DFT results

## HfSSe (P-3m1)
B3PW91 results
calculated VBM–CBM gap: 1.31 eV

## Zr2TiN3 (P-3m1), -1.5% biaxial strain in the (0001) plane
DFT-PBEsol results
calculated VBM–CBM gap: 0.00 eV

## TaZrV2Si4 (Pmm2)
DFT-r2SCAN results
calculated VBM–CBM gap: 0.00 eV

## w-BN (P63mc), +2% uniaxial strain along [0001], other dimensions held
PBE0@PBE results
calculated VBM–CBM gap: 7.21 eV
observed: unstrained BN (hexagonal, P63/mmc): band gap = 5.95 eV